Task: estimate the PBE0-D3(BJ)//ωB97X-D3(BJ) result for the gas-phase dissociative electron attachment e⁻ + GaCl(NMe2)2 → GaCl(NMe2)⁻ + NMe2 (remark: not checked against measurements).
Answer: 0 K thermochemical threshold energy 0.68 eV